crystal; system; functional; remark; result
hydroxylated (101) face of α-cristobalite SiO2 with 4.9 OH nm⁻² present as single silanols; "band of the O-H stretch of OH bonded to Si (the higher in wavenumber of 2 such; one mode per cell) at the reacting site after the step O-HfCl3* + Me2NNH2 → O-HfCl2(NHNMe2)* + HCl (earlier: HfCl4 binds at O-H and loses Cl as HCl), 1.6 nm² surface cell"; r2SCAN+rVV10; the product may have lower forms; "average length of the bonds undergoing the stretching vibration 0.960 angstrom; bond-parallel Cartesian force constant k∥ between the two bonded atoms 50.7 eV/Å²"
β-phase Si3N4 (0001) surface with areal densities of 6.0 NH2/nm² and 6.0 NH/nm²; "band of the N-H stretch of weakly hydrogen-bonded NH bonded to two Si (the lower in wavenumber of 2 such; one mode per cell) at the reacting site before the step N-HfCl3* + NH3 → N-HfCl2(NH2)* + HCl (earlier: HfCl4 binds at N-H and loses Cl as HCl), 1.5 nm² surface cell"; PBEsol; -; average length of the bonds undergoing the stretching vibration 1.041 angstrom
bare monoclinic HfO2 (-111) slab; "band of the antisymmetric Mo-Cl stretch of Cl bonded to Hf and Mo (mixed with the skeletal bend at Mo bonded to four Cl and two O; one mode per cell) at the reacting site after the step MoCl5 → MoCl4* + Cl*, 1.3 nm² surface cell"; rev-vdW-DF2; the product may have lower forms; average length of the bonds undergoing the stretching vibration 2.406 angstrom
bare (0001)-oriented Ru; band of the antisymmetric W-F stretch of F bonded to Ru and W (one mode per cell) at the reacting site after the step WF5* → WF4* + F* (earlier: WF6 dissociates at its bond to F), 1.0 nm² surface cell; PBEsol; the product may have lower forms; average length of the bonds undergoing the stretching vibration 1.940 angstrom
hydroxylated α-Al2O3(0001) surface with 15.3 bridging OH groups per nm²; "band of the Al-O stretch of OH bonded to two Al (mixed with the bend of OH bonded to two Al; 3 modes per cell) at the reacting site after the step O-H* + O-MoF5* → (O)2MoF4* + HF (earlier: MoF6 binds at O-H and loses F as HF), 1.4 nm² surface cell"; PBEsol; the product may have lower forms; average length of the bonds undergoing the stretching vibration 1.806 angstrom
Si(110) slab with H atoms on the remaining surface sites; band of the Si-Cl stretch of Cl bonded to Si (one mode per cell) at the reacting site after the step SnCl4(g) → SnCl3* + Cl* (at two bonded surface atoms (bare Si and bare Si)), 1.3 nm² surface cell; r2SCAN+rVV10; the product may have lower forms; "average length of the bonds undergoing the stretching vibration 2.077 angstrom; bond-parallel Cartesian force constant k∥ between the two bonded atoms 13.4 eV/Å²"
a-InGaZnO4 terminated by OH at an areal density of 6.9 nm⁻²; band of the O-H stretch of hydrogen-bonded OH bonded to Ga and In (one mode per cell) at the reacting site before the step O-H* + O-MoO2Cl* → (O)2MoO2* + HCl (earlier: MoO2Cl2 binds at O-H and loses Cl as HCl), 1.2 nm² surface cell; r2SCAN+rVV10; one small patch, and a learned potential made the glass; "average length of the bonds undergoing the stretching vibration 0.983 angstrom; bond-parallel Cartesian force constant k∥ between the two bonded atoms 39.7 eV/Å²; H-bond length d(H···O) 1.75 angstrom"